Computed values

According to HSE, an O vacancy with added NH near the interface of amorphous SiO2 on amorphous InGaZnO4 (at a depth of 0.3 Å in amorphous SiO2 from interface 1) (remark: one site in one model; a metastable level; the passivant doesn't stay bonded at the defect; includes a wider rearrangement of the stack; this method missed its lab check) has a transition level above valence band of amorphous InGaZnO4 (+2/+1) of 1.78 eV.